Computed values

[rev-vdW-DF2] the reaction CHCCHCHCC* + O* → CCCHCHCC* + OH* on Mo(111) (remark: this method missed its lab check): barrier height from the separately adsorbed reactants = 1.27 eV
[r2SCAN+rVV10//rev-vdW-DF2] step from cyclo[C(CHCH2)CCCHCH]* and O* (initial state) to cyclo[C(CHCH)CCCHCH]* and OH* (final state) on the Ru(10-15) facet (remark: the same calculation in rev-vdW-DF2 missed its lab check): barrier height from the separately adsorbed reactants = 1.38 eV
[r2SCAN+rVV10//rev-vdW-DF2] reaction CH2C(O)CHCHCHCH* + O* → CHCHCHCHC(CH)O* + OH* on the Ir(211) surface (remark: the same calculation in rev-vdW-DF2 missed its lab check; a much lower path may exist): barrier height from the separately adsorbed reactants = 1.86 eV
[rev-vdW-DF2] reaction CH2CCHCH* + O* → CH2CCHC* + OH* on the Rh(111) surface (remark: this method missed its lab check): barrier height from the separately adsorbed reactants = 1.33 eV